bare Ge(100) slab with p(2×2) dimer buckling, Si atom (in C4H12NSi; bonded to 2 H and N, and to Ge of the surface) of the adsorbed product of the step SiH2(NEt2)2 → SiH2(NEt2)* + NEt2*, coverage 0.78 per nm² | r2SCAN+rVV10 (remark: the product may have lower forms) | smallest bonded Si–H distance: 1.48 angstrom | d$_{max}$(Si–H): 1.49 angstrom | silicon–nitrogen bond length: 1.72 angstrom | r(Si_ads–Ge_surf): 2.41 angstrom | z coordinate relative to the highest non-hydrogen atom of the slab without adsorbate: 2.0 angstrom
bare wurtzite ZnO(10-10), Si atom (in H4Si2; bonded to 2 H and Si, and to O of the surface; one of 2 alike) of reacted Si2H6 (split into H4Si2 (on O and Zn) and 2 × H (on Zn)), coverage 0.75 per nm² | r2SCAN+rVV10 (remark: other products may be lower) | smallest bonded Si–H distance: 1.48 angstrom | d$_{max}$(Si–H): 1.54 angstrom | bond distance R(Si–Si): 2.38 angstrom | r(Si_ads–O_surf): 1.66 angstrom | z coordinate relative to the highest non-hydrogen atom of the slab without adsorbate: 1.5 angstrom